MACE-MPA-0 (machine-learned potential) run on CdIn2GeO6 (P-6m2) finished: wavenumber of the lowest-lying optical phonon at the Brillouin zone centre (negative if imaginary) = -155.8 cm⁻¹